First-principles data

When the (11-20) facet of Zn4CdTe5 in P3m1 is calculated with r2SCAN+rVV10, the surface formation energy is 0.36 J m-2.
When the (10-17) facet of SnCaSe2 in R-3m is calculated with r2SCAN, the surface formation energy is 0.27 J m-2.
We ran r2SCAN on the (102) facet of WLiNa3O5 in P-1 and found that its surface formation energy is 0.58 J m-2.
We ran r2SCAN on the (13-1) facet of Al5As3Se3 in Cm and found that its surface formation energy is 0.76 J m-2.
When the (001) facet of AlIn2Sb3 in I-4m2 is calculated with r2SCAN, the surface formation energy is 0.62 J m-2.
When the (100) facet of Ag2RaGeS4 in I-42m is calculated with r2SCAN (remark: perhaps lowered by a distortion), the surface formation energy is 0.33 J m-2.
When the (201) facet of Sc4Se2S3 in C2/m is calculated with r2SCAN, the surface formation energy is 0.58 J m-2.
When the (101) facet of α-PtNa2O3 is calculated with r2SCAN, the surface formation energy is 1.15 J m-2.